[r²SCAN] S on the Mo site at the (103)[010] symmetric tilt grain boundary in C11b MoSi2, most stable site, solute coverage of 1 atom per 0.99 nm²: distance between the sulfur solute and its closest silicon neighbor = 2.20 Å, distance between the sulfur solute and its closest molybdenum neighbor = 2.54 Å, Bader charge of the S solute = -1.53 e, atomic volume of the S solute (Voronoi) = 14.1 Å³
[rev-vdW-DF2] the reaction SiH2N(C(CH3)(NCH3))(CH3)* → Me-amd* + SiH2* on Ni/Si-terminated NiSi(111), Me-amd: N,N'-dimethylacetamidinate: N-Si bond length in the transition state (breaking bond) = 2.21 Å, ν‡ (magnitude of the imaginary frequency, fixed slab) = 94 1/cm, total net Bader charge of the adsorbed species in the TS geometry = -0.53 e, zero-point energy correction to the forward activation energy = -0.03 eV
[optB88-vdW//rev-vdW-DF2] reaction Ru(tmm)(CO)3(g) + SiH3N(CH3)2(g) → RuSi(s) + CH3NCH2(g) + 4/3 CH3CCH(g) + 3 CO(g) + 7/3 H2(g), tmm: trimethylenemethane (remark: this method missed its lab check, putting depositions too far uphill): ΔE_rxn (electronic) = 4.64 eV, Gibbs free energy of reaction at 200 °C and 1 bar partial pressure of each gas = 0.24 eV, Gibbs free energy of reaction at 300 °C and 1 bar partial pressure of each gas = -0.56 eV, Gibbs free energy of reaction at 400 °C and 1 bar partial pressure of each gas = -1.35 eV
[PBEsol (partly with r²SCAN force constants) + T-matrix] 4H-carborundum, Cd replacing Si, 4H host, defect with net charge -2 on the hexagonal silicon lattice site (remark: not checked against measurements; the defect's scattering is probably a little low; a weak resonance can come from the cell's size; from a small supercell, whose images affect the defect strongly): phonon-scattering resonance frequency f_res = 3.9 THz
[HSE06+rVV10 on r²SCAN+rVV10 geometries] one rhenium atom on an unsupported, defect-free monolayer of 1T-HfS2 (remark: the same calculation in r2SCAN+rVV10 missed its lab check; may not be converged; a second code binds it more weakly): binding energy at the most stable site, relative to the free atom (positive = bound) = 3.56 eV, energy at the penetration transition state, referenced to the free atom = -1.60 eV
[r²SCAN] amorphous oxide with a metal composition of In:Ga:Zn = 1:3:6, Ga atom (bonded to 5 O; 3.73 Å from the defect) at an O vacancy holding one H (charge -1; as H on metal; the missing O was bonded to 2 Ga and 2 Zn; nearest metals Ga at 1.3 Å, Zn at 1.8 Å, Zn at 2.0 Å, Zn at 3.1 Å and Ga at 3.6 Å) (remark: not checked against measurements; a learned potential made the glass; metals trap two of the electrons, and in HSE06 such forms are almost never as stable as charge +1; includes a lasting rearrangement of the glass; without the cell's charged background, about 0.2 eV higher per unit of positive charge; with the core hole its sign may differ): initial-state chemical shift of the Ga 1s binding energy from its mean in the defect-free film = 0.25 eV, Ga 1s binding energy shift without final-state effects, relative to the same atom in the absence of the defect = -0.01 eV
[harmonic transition-state theory on RPBE//rev-vdW-DF2] formation of Al(N(CH3)2)2Br* and TaBr4* from Al(N(CH3)2)2* and TaBr5* on the Al termination of Al3Ta(110) (remark: only an estimate, as no saddle converged; further bonds break past the saddle): log₁₀(k1/s⁻¹), forward step, per site with θ = 1 for each adsorbed reactant, T = 200 °C = 8.4, log₁₀(k1/s⁻¹), forward step, per site with θ = 1 for each adsorbed reactant, T = 300 °C = 9.1, log₁₀(k1/s⁻¹), forward step, per site with θ = 1 for each adsorbed reactant, T = 400 °C = 9.6, log10 of the reverse rate constant in s⁻¹ at 300 °C, per site at unit coverages = -3.1
[TASK on r²SCAN geometries] zinc telluride (space group F-43m), laterally shifted antiphase boundary on (110), translation state displaced in-plane from the ideal structure, recurring with a period of 30 Å (remark: not checked against measurements): computed bandgap narrowing = 0.086 eV, valence band maximum relative to that of the perfect crystal = 0.078 eV, CBM shift relative to the perfect crystal = -0.008 eV
[r²SCAN-D4/SMD//B3LYP-D4 with 12 explicit outer waters] NH3 binding to [Ni(NH3)3(H2O)3]²⁺ in water (giving [Ni(NH3)4(H2O)2]²⁺ + H2O) (remark: the same calculation in ωB97M-V/SMD missed its lab check; the method's mean absolute error on like measurements is 1.9 log units): binding constant expressed as log10 K at 25 °C = 1.3
[rev-vdW-DF2//r²SCAN+rVV10] amorphous SiO2 film surface with an areal OH density of 4.1/nm², full inhibitor layer of hexafluoroacetylacetone (enol) (bound by Hhfac + OH* → C5HO2F6* + H2O), grafting density 2.8 molecules/nm², 1.45 nm² simulation cell (remark: r2SCAN+rVV10 missed its lab check on layers' densities and losses; one patch of a glass that a learned potential made; the full layer is unfavourable at 200 °C and 100 Pa; the slab has a lower form; this layer may not form): average reaction energy per molecule = 0.36 eV, ΔE for re-adding the most weakly bound molecule to the layer = 0.60 eV
[PBEsol on r²SCAN geometries] an extra Ru atom in amorphous Ta50C25N25, relaxed from the largest voids, mean over sites (remark: the same calculation in r2SCAN missed its lab check; a learned potential made the glass; the glass settled further at some sites; single hops understate the barrier to diffusion): lowest hopping barrier (single jump) = 2.03 eV, transition-state solution energy for the easiest hop, relative to bulk ruthenium = 2.14 eV
[GGA-PBEsol] polar orthorhombic (Pca21) ZrO2 with La on 6.25% of the cation sites and Nb on 6.25% of the cation sites, σ = 0, single SQS configuration, Zr28La2Nb2O64: mean static k value at fixed strain = 29.1, static dielectric constant for E ∥ a (long axis), clamped cell = 24.4, static relative permittivity εr along the b axis at constant strain = 32.0, static dielectric constant along the polar c axis at fixed strain = 30.9
[RPA on r²SCAN's orbitals] one Li atom incorporated in the a-SiC:H network with 42% H, defect charge +1, ensemble average over cells (remark: not checked against measurements; the glass is a bond-switching model; from 1 of 3 cells): ΔEm relative to r2SCAN for migration 10 Å from the lowest site = -0.04 eV
[r²SCAN on HSE06 geometries] monoclinic HfO2 (space group P21/c), Si on Hf's site next to interstitial O, charge +1, spin 1/2, about C1 symmetry, nucleus: O with 1 O at 1.32 Å, 1 Si at 1.83 Å and 1 Hf at 2.68 Å, part of the defect and with the most spin (remark: in a test radical the isotropic part was over 25% off the all-electron value): ¹⁷O isotropic hyperfine coupling constant = -68.8 MHz, anisotropic ¹⁷O hyperfine coupling constant b (A∥ = a + 2b) = -89.2 MHz
[r²SCAN+rVV10] bare W(110) slab, bis(ethylcyclopentadienyl)ruthenium adsorbed on a full inhibitor layer of acetic acid (bound by AcOH → C2H3O2* + ½ H2; 7.4 per nm²), slab cell with a surface area of 1.48 nm²: shortest H–O distance between the molecule and an inhibitor (H in the molecule, O in the inhibitor) = 2.57 Å, precursor Ru height above the top non-hydrogen atom of the undisturbed layer = 4.8 Å, net Bader charge on the adsorbed molecule = 0.00 e
[LAK] C on O's site in a stack of amorphous Al2O3 between Ru(0001) electrodes, 1.3 Å from the electrode's outer plane at interface 1, at a site bonded to 2 Al + 1 Ru, 10.5×10¹³ per cm² (remark: one site in one model; the defect moves or rebonds away from this site; only its sign was checked against measurements): electron injection barrier shift (positive = EWF increase) = -0.13 eV
[RPBE] lone copper adatom on a pseudomorphic Pd monolayer film on Mo(110) (remark: the same calculation in r2SCAN+rVV10 missed its lab check on metal adatoms; the added element's arrangement is assumed): adsorption energy relative to the free atom (negative = bound) = -2.270 eV
[harmonic transition-state theory on RPBE//rev-vdW-DF2] decomposition of adsorbed Al(CH2CHCH2)Cl to adsorbed AlCl and adsorbed CH2CHCH2 on Al/Ir-terminated IrAl(110): 200 °C forward rate constant, log10(k/s⁻¹) = 8.5, 300 °C forward rate constant, log10(k/s⁻¹) = 9.2, 400 °C forward rate constant, log10(k/s⁻¹) = 9.7, log10 of the reverse rate constant in s⁻¹ at 300 °C, per site at unit coverages = 4.8
[r²SCAN] titanium monoaluminide (space group P4/mmm), B bound to the Ti vacancy, B coordinated by 4 Ti and 8 Al (remark: run without spin, though r2SCAN would give the crystal moments; it has a very soft mode at the vacancy, so its vibrations are rough): energy quantum of the softest of the three localised boron vibrations with the host held fixed = 2 meV, ħω_2 of B in the frozen host (ω1 ≤ ω2 ≤ ω3) = 33 meV, highest of the three localised-mode energies of boron (frozen host) = 33 meV
[r²SCAN+rVV10//rev-vdW-DF2] reaction IrCp(CO)* → Ir(CO)* + (Cp)* on Ir(111) (remark: the same calculation in rev-vdW-DF2 missed its lab check): barrier height from the adsorbed reactant to the transition state = 0.50 eV
[RPBE//rev-vdW-DF2] reaction Al(N(CH3)2)(iPr-amd)* → Al(N(CH3)2)* + iPr-amd* on Al-terminated θ-CuAl2(001), iPr-amd: N,N'-diisopropylacetamidinate (remark: this method puts whole depositions too far uphill): ΔE of reaction with adsorbates at infinite separation = 0.24 eV
[LDA on PBEsol geometries] zirconium trialuminide (space group Pm-3m), randomly distributed Al_Zr substitutional defects, 5.8 defects per 100 lattice sites, i.e. 23% of the Zr sublattice: N(EF) = 0.37 states/(eV atom)
[CCSD(T)//PBE0-D3(BJ)] the gas-phase reaction GeF2(OH)2 → GeF2(OH) + OH (remark: not checked against measurements): BDE at 298 K = 447.0 kJ/mol
[ωB97M-V//ωB97X-D3(BJ)] gaseous SiFBr3, name: tribromofluorosilane: vertical IE = 10.98 eV, ionization energy (adiabatic) = 10.58 eV